Computed values

VPdTe4 [Cm], sheet, 2 layers by r2SCAN+D3(BJ) => cleavage energy 0.51 J/m²
Co-In compound CoIn₆ [P4/mmm, #123] by vdW-DF3-opt2 => density of states within about 0.4 eV of the Fermi level 0.618 states/eV per atom
ZrAgZn2 [P4/mmm], Al substituting for Zn, 1 in 16 by r2SCAN => substitution energy -0.33 eV
Ba-Mg-Ag-Zn compound BaMg₂Ag₄Zn [R3̄m, #166], platinum incorporated on the silver sublattice (Pt_Ag) (13-fold site), 1 in every 16 substituted by r2SCAN => substitution energy -1.23 eV
Y-Ni-Zn-Sn compound YNi₄ZnSn₂ [R3̄m, #166], (112̄0) face, thickness t = 6.3 Å by r2SCAN => work function 4.37 eV
Ti₂Nb₃N₅ (titanium niobium nitride) [C2/m, #12], (001) face, thickness t = 14.5 Å by r2SCAN => surface energy 1.94 J/m²
MnNiSTe [R3m, #160], neutral manganese-on-tellurium antisite defect (Mn_Te), periodic cell with 28 atoms by HSE06 (remark: doubtful) => net spin moment of the cell 30 μB, largest spin moment on one atom 4.530 μB
RbCuTe3 [C2/c], Pd substituting for Cu, 1 in 6 by rev-vdW-DF2 (remark: doubtful: it includes the strain energy of another functional's geometry) => substitution energy -0.30 eV
Mn-Ga-Sn compound MnGaSn [I4/mmm, #139], (001) face, thickness t = 6.1 Å by v2-sregTM => work function 4.71 eV
BaMg2AgGa [I4mm], Rb substituting for Ba, 1 in 5 by r2SCAN => substitution energy 1.45 eV
Sc-Hf-Rh-Zn compound ScHfRhZn [F4̄3m, #216], neutral vacancy on the rhodium sublattice (V_Rh), 32-atom cell, chemical potentials of the pure elements by optB86b-vdW (remark: doubtful: it includes the strain energy of another functional's geometry) => defect formation energy 2.92 eV
Ag2HgSe2 [C2/m], neutral Hg interstitial, 35-atom cell, from the pure elements by optPBE-vdW (remark: doubtful: it includes the strain energy of another functional's geometry) => defect formation energy 1.06 eV
Y₂ScInN₄ (yttrium scandium indium nitride) [Pmm2, #25], titanium incorporated on the indium sublattice (Ti_In), 1 in every 4 substituted by r2SCAN => calculated widest gap near the Fermi level 0.934 eV, calculated gap between filled and empty levels 0.000 eV
V-W-Pd compound VWPd₄ [P4/mmm, #123], (110) face, thickness t = 7.7 Å by r2SCAN+rVV10 (remark: doubtful: it includes the strain energy of another functional's geometry) => surface energy 2.54 J/m²
Y₂RhSi₂ (yttrium rhodium silicide) [C2/m, #12] by r2SCAN+SOC => density of states within about 0.4 eV of the Fermi level 0.586 states/eV per atom
KO₃I [P2₁/m, #11] by HSE06@PBE => calculated smallest direct gap 4.135 eV [experimental value: KO3I (P1): optical gap = 4.02 eV (single crystal, 298 K, optical absorption edge)]
Ag-Cu-Al compound AgCuAl [P2₁/m, #11], (010) face, thickness t = 4.4 Å by r2SCAN (remark: doubtful) => density of states within about 0.2 eV of the Fermi level 0.551 states/eV per atom
CdZn₄S₅ (cadmium zinc sulfide) [Imm2, #44], (100) face, thickness t = 3.8 Å by HSE06 => mean distance to the nearest neighbour 2.279 Å, distance between the film's outermost nuclei 2.578 Å, shortest distance between two atoms 2.255 Å
AuInBi [P63mc] by PBEsol => elastic constant C33 72.78 GPa, elastic constant C44 8.98 GPa, Poisson's ratio (Hill average) 0.448, longitudinal speed of sound in a polycrystal 2.588 km/s, transverse speed of sound in a polycrystal 0.792 km/s, elastic Debye temperature 90.74 K
Hf-Nb-Rh compound HfNbRh₆ [P6̄m2, #187], ruthenium incorporated on the rhodium sublattice (Ru_Rh) (site 2 of 2), 1 in every 18 substituted by r2SCAN => lattice constant a 5.557 Å, lattice constant c 4.427 Å, mean distance from the doped site to its 12 nearest neighbours 2.747 Å, change in volume per atom 0.062 %
Ba₃Mg₃Au₆Zn₂Cd [C2, #5] by PBEsol => energy of formation -0.54 eV per atom
KSnFI2 [P21/m], sheet, 2 layers by HSE06+D3 => ionization potential 6.03 eV
Ru-Ir-Co compound RuIr₃Co₃ [P6₃/m, #176], neutral vacancy on the ruthenium sublattice (V_Ru), 28-atom cell, chemical potentials of the pure elements by HSE06 (remark: doubtful: it includes the strain energy of another functional's geometry) => defect formation energy 0.84 eV
U-Co-Sn compound U₂Co₂Sn [P4/mbm, #127] by r2SCAN+SOC (remark: doubtful) => density of states within about 0.4 eV of the Fermi level 1.308 states/eV per atom, largest spin moment on one atom 1.584 μB, largest orbital moment on one atom, in size 0.928 μB
La2Ni4AuSb3 [P-4m2], Ag substituting for Au, 1 in 4 by r2SCAN => lattice constant a 4.444 Å, lattice constant c 10.00 Å, mean distance from the doped site to its 4 nearest neighbours 2.559 Å, change in volume per atom -0.023 %
Co-Pt compound CoPt₂ [Cmcm, #63], (001) face, thickness t = 5.7 Å by optPBE-vdW => net moment 0.86 μB per atom
Pd-Ni compound PdNi₅ [P6̄m2, #187] by MACE-MPA-0 (machine-learned potential) => energy of formation 0.08 eV per atom
HfTi₂SnS₈ (hafnium titanium tin sulfide) [P3m1, #156], neutral oxygen interstitial (Oᵢ), periodic cell with 36 atoms by r2SCAN+D3(BJ) (remark: doubtful: the cells may differ in a second way, such as a distortion that only some of them made, so their differences needn't come from the stated change) => calculated widest gap near the Fermi level 0.866 eV, calculated gap between filled and empty levels 0.866 eV
Pt₄S₂Se₃Te₃ [P1, #1], neutral tellurium-on-platinum antisite defect (Te_Pt) (next to 2 S and 4 Te), periodic cell with 24 atoms by r2SCAN+D3(BJ) => mean outward shift of the defect site's first shell of neighbours 0.225 Å, largest shift of a host atom 0.299 Å
ScIn₃Al₄N₈ (scandium indium aluminum nitride) [P3m1, #156], cadmium incorporated on the aluminum sublattice (Cd_Al) (site 2 of 4), x_Cd = 25% by DD-r2SCANH => calculated widest gap near the Fermi level 0.529 eV, calculated gap between filled and empty levels 0.000 eV
MgCdSSe [P3m1, #156], antimony incorporated on the sulfur sublattice (Sb_S) (next to 3 Cd and 1 Mg), 1 in every 8 substituted by r2SCAN+D4 (remark: doubtful: the moment doesn't fit the electron count, so bands are partly filled on this k-mesh) => net spin moment of the cell 0.778 μB, largest spin moment on one atom 0.262 μB
BaCaSb (barium calcium antimonide) [P4/nmm, #129], neutral vacancy on the antimony sublattice (V_Sb), 24-atom cell, chemical potentials of the pure elements by AM05 (remark: doubtful: it includes the strain energy of another functional's geometry) => defect formation energy 3.24 eV